NaAlH4 (Cmcm); HSE06+BSE; E_b (lowest direct exciton): 0.910 eV; lowest bright exciton energy: 5.517 eV; n(589 nm) with excitonic effects: 1.901
GaVO4 (Cmcm, No. 63); HSE06+BSE; E_b (lowest direct exciton): 1.128 eV; lowest bright exciton energy: 3.701 eV; n(589 nm) with excitonic effects: 2.147
wurtzite BeO (P63mc), +2% uniaxial strain along [1-100], other dimensions held; G0W0+BSE; E_b (lowest direct exciton): 0.681 eV; lowest bright exciton energy: 10.28 eV; n(589 nm) with excitonic effects: 1.735; vs measured: unstrained BeO (P63mc): refractive index = 1.724 (at 589 nm); unstrained BeO (wurtzite, P63mc): exciton binding energy = 0.175 eV
LuAlB2O6 (R-3, No. 148); HSE06+BSE (remark: doubtful); E_b (lowest direct exciton): 2.509 eV; lowest bright exciton energy: 5.553 eV; n(589 nm) with excitonic effects: 1.875